DFT results

- Ca$_2$MgRh$_3$(10-10) [#194], 9.5 Å slab: DFT-HSE06 work function 2.9 eV
- S$_3$Sb$_2$, neutral Sb monovacancy (V$_{\mathrm{Sb}}$) (site 2 of 2) in a sheet, supercell size: 30 atoms: DFT-PBEsol work function 5.4 eV